PBEsol ΔSCF on r2SCAN+rVV10 geometries gives a C atom (in CH3; bonded to 3 H, and to Si of the surface) of reacted AlMe3 (split into C2H7AlO (with OH from the slab, with no bond to the surface) and CH3 (on Si)) on Si0.5Ge0.5(100) slab with one Si-bound OH and one Ge-bound H per dimer, alternating between the two sides of the row (adsorbate coverage of 0.82 per nm²) (remark: its lab check passed, but had no case like this; one random arrangement of the alloy; other products may be lower) a core-level C 1s binding energy (from the vacuum level of the adsorbate-free surface, calibrated to one measured line) of 288.55 eV.

RPBE ΔSCF on r2SCAN+rVV10 geometries gives a C atom (bonded to H and 2 C, and to Rh of the surface; one of 6 alike) of intact adsorbed CoCp2 on clean Rh(111) surface (adsorbate coverage of 1.01 per nm²) (remark: its lab check passed, but had no case like this; partly dissociated, with a bond stretched by over 18%; includes a rearrangement of the slab) a core-level C 1s binding energy (from the Fermi level, calibrated to one measured line) of 284.23 eV.

PBEsol ΔSCF on r2SCAN+rVV10 geometries gives a C atom (in C12H10Co2O6; bonded to H, C and 2 Co) of reacted dicobalt hexacarbonyl tert-butylacetylene (rearranged) on half-monolayer (2×1) phase of O in triply coordinated sites on Mo(110) (adsorbate coverage of 0.55 per nm²) (remark: its lab check passed, but had no case like this; other products may be lower) a core-level C 1s binding energy (from the Fermi level, calibrated to one measured line) of 284.24 eV.

RPBE ΔSCF on r2SCAN+rVV10 geometries gives a C atom (in C5H5Mg; bonded to H, 2 C and Mg; one of 5 alike) of reacted MgCp2 (split into C5H5Mg (on Pd) and C5H5 (on Pd)) on bare Pd(111) (coverage 0.95 per nm²) (remark: its lab check passed, but had no case like this; other products may be lower; a charge-transfer final state, so the main line may lie higher) a core-level C 1s binding energy (from the Fermi level, calibrated to one measured line) of 284.06 eV.

HSE06 ΔSCF on r2SCAN+rVV10 geometries gives a C atom (in C12H29N3Ta; bonded to 3 H and C; C-C 1.53 Å) of reacted Ta(NtBu)(NEt2)3 (split into C12H29N3Ta (on O and Zr) and C4H10N (on Zr)) on bare, unpassivated (-111) surface of the monoclinic polymorph of ZrO2 (adsorbate coverage of 0.56 per nm²) (remark: its lab check passed, but had no case like this; other products may be lower) a core-level C 1s binding energy (from the vacuum level of the adsorbate-free surface, calibrated to one measured line) of 289.60 eV.

r2SCAN ΔSCF on r2SCAN+rVV10 geometries gives a C atom (bonded to 3 H and N; one of 8 alike) of intact adsorbed Ti(NMe2)4 on clean (110) surface of GaAs (adsorbate coverage of 0.74 per nm²) (remark: its lab check passed, but had no case like this) a core-level C 1s binding energy (from the vacuum level of the adsorbate-free surface, calibrated to one measured line) of 291.20 eV.

RPBE ΔSCF on r2SCAN+rVV10 geometries predicts that a C atom (bonded to H and 2 C; one of 2 alike) of intact adsorbed (1,5-cyclooctadiene)(ethylcyclopentadienyl)iridium on bare Ir(111) (coverage 0.63 per nm²) (remark: its lab check passed, but had no case like this; partly dissociated, with a bond stretched by over 18%; a charge-transfer final state, so the main line may lie higher) has a core-level C 1s binding energy (from the Fermi level, calibrated to one measured line) of 283.48 eV.

r2SCAN ΔSCF on r2SCAN+rVV10 geometries gives a C atom (bonded to 3 H and O) of intact adsorbed MeOH on clean β-Si3N4(10-10) surface (adsorbate coverage of 0.76 per nm²) (remark: its lab check passed, but had no case like this; less sure, as electrons probably drifted into a level that the hole pulls down) a core-level C 1s binding energy (from the vacuum level of the adsorbate-free surface, calibrated to one measured line) of 293.94 eV.